First-principles data

NaLiAl₂O₄ [#166] by r2SCAN+U ΔSCF → Stokes shift of Eu²⁺ 0.23 eV, depth of Eu²⁺'s 5d level below the conduction band 1.69 eV
CsPtGe2Sb [I4mm], (103) surface by r2SCAN+rVV10 → surface energy 0.52 J/m2
Σ5(310) symmetric tilt grain boundary of Au with segregated Pt and Y by DFT-PBE → work of separation 1.81 J/m², segregation energy -0.792 eV per solute, segregation energy of the least bound solute -0.346 eV, boundary expansion 1.74 Å
surface of H–Si–CH₂–Si(NH)–OCH₃ dimers strained by −1% by VASP (PBE, initial state) → N 1s shift -0.42 eV, Si 2p shift of the right atom 0.50 eV
PbV₂O₆ (lead metavanadate) [#12] by r2SCAN+U → net magnetic moment 0.00 μB/atom
HSi–Si(OH) dimer structure (ε = +1.5%) by DFT-PBE → strain and crowding energy 0.03 eV per dimer, ionisation energy 4.36 eV
BiScGeTe₄ [#8] by r2SCAN+rVV10 → density 6.19 g/cm³, energy above competing phases 34 meV/atom, cohesive energy 3.56 eV/atom
Ba₂Zn [#139] by r2SCAN+rVV10 → net magnetic moment 0.00 μB/atom
CaAl6 [P42/mnm] by DFT-r2SCAN → density 2.48 g/cm³, energy above competing phases 46 meV/atom, cohesive energy 3.49 eV/atom, states at Fermi level 0.31 per eV per atom
Ca₂(O₂)Cl₂ [#12] by optB86b-vdW → net magnetic moment 0.00 μB/atom
Tl₃AlSe₄ [#121] by r2SCAN+rVV10 → theoretical band gap 0.87 eV
Cl–Si(O)(O)–Si–OH dimers by DFT-PBE → strain and crowding energy 0.90 eV per dimer, ionisation energy 5.08 eV